Simulation summary

| Formula | Symmetry | System | Functional | Remark | Result |
|---|---|---|---|---|---|
| AgCd2InS4 | Cm | - | DFT-r2SCAN | - | r2SCAN high-frequency relative permittivity 6.15 |
| alpha-bismuth tantalate | - | lithium at an interstitial site | the study of a defect (r2SCAN, against HSE06's band edges) | - | defect formation energy at mid-gap under the most favorable growth conditions 0.08 eV; midgap interstitial formation energy E_form relative to the elemental phase -2.36 eV |
| orthorhombic Li₂B | Cmcm | - | DFT-r2SCAN | - | calculated density 1.01 g/cm³; energy above the lowest-energy combination of other phases 31 meV/atom; cohesive energy (E_coh) 3.25 eV atom⁻¹; density of states at the Fermi level 0.27 per eV per atom |
| corundum-type Mg₄Ta₂O₉ | - | - | DFT-r2SCAN | - | calculated density 6.22 g/cm³; energy above the lowest-energy combination of other phases -24 meV/atom; cohesive energy (E_coh) 6.31 eV atom⁻¹ |
| Mn2CoSn | Imm2 | (100) surface | DFT-r2SCAN | - | surface energy 1.3 J/m^2 |
| tetragonal CsLiTeO₄ | I-4 | - | DFT-r2SCAN | - | volume 20 Å³ per atom |
| monoclinic Sr₂Ti₆O₁₃ | C2/m | - | r2SCAN+U | - | shear modulus of elasticity 62 GPa; modulus of elasticity in tension 161 GPa |
| rhombohedral HfTiN₂ | R-3m | - | r2SCAN+rVV10 | - | calculated density 10.02 g/cm³; energy above the lowest-energy combination of other phases 41 meV/atom; cohesive energy (E_coh) 7.27 eV atom⁻¹; density of states at the Fermi level 0.39 per eV per atom |
| trigonal HfTa₃C₂ | P3m1 | - | DFT-r2SCAN | the magnetic order is undecided | largest local moment 0.04 Bohr magnetons; magnetic polarization J 0.04 T; unsigned degree of spin polarisation at E_F 13 % |
| monoclinic SiAs₂Se₄ | Cm | - | DFT-HSE06 | - | computed direct gap E_g^dir 0.67 eV; computed E_g (with SOC) 0.46 eV |
| tetragonal CeCoSb₂ | P4/nmm | - | DFT-r2SCAN | - | shear modulus of elasticity 44 GPa; modulus of elasticity in tension 102 GPa |
| Ba2Nb5O9 | P4/mmm | (001) surface | DFT-r2SCAN | - | surface energy 1.1 J/m^2 |
| hexagonal Ti₂InN | P6₃/mmc | sulfur at an interstitial site | DFT-r2SCAN | with the framework broken | binding energy E_b of one inserted S atom -2.50 eV |
| hexagonal Y₂Ge | P-62m | (0001) facet | DFT-r2SCAN | - | r2SCAN-calculated energy of nondissociative adsorption of N₂ -2.85 eV |
| cubic magnesium silver antimonide (MgAgSb) | F-43m | - | DFT-r2SCAN | - | formation energy -0.3 eV atom⁻¹ |
| monoclinic RbKZnI₄ | P2₁/m | - | r2SCAN+rVV10 | - | total magnetic moment per atom 0.0 μB per atom |
| tetragonal Ag₂MgSiTe₄ | I-42m | chromium incorporated on the silicon sublattice | the study of a defect (r2SCAN+rVV10, against HSE06's band edges) | - | defect formation energy at mid-gap under the most favorable growth conditions 1.45 eV |
| antiperovskite La₃InN | Pm-3m | (111) facet | r2SCAN+rVV10 | - | work function 3.3 eV |
| tetragonal Pr₃BiO₄Br₄ | P4mm | (113) facet | DFT-r2SCAN | - | surface energy 0.5 J/m^2 |
| orthorhombic CaRh₂Sn₄ | Pnma | - | DFT-r2SCAN | - | computed band gap 0.0 eV |
| cubic TaNb₆Al | Pm-3 | (100) facet | BEEF-vdW, on RPBE's structures | - | E_ads of CO (BEEF-vdW) -2.18 eV |
| D019 WIr₃ | - | (10-13) facet | DFT-r2SCAN | - | work function 4.9 eV |
| tetragonal CaNi₄Sn₂ | I4/mcm | - | r2SCAN+rVV10 | - | calculated density 7.56 g/cm³; energy above the lowest-energy combination of other phases -18 meV/atom; cohesive energy (E_coh) 4.44 eV atom⁻¹; density of states at the Fermi level 0.56 per eV per atom |
| pyrochlore Lu₂V₂O₇ | Fd-3m | - | DFT-HSE06 | - | volume 11 Å³ per atom |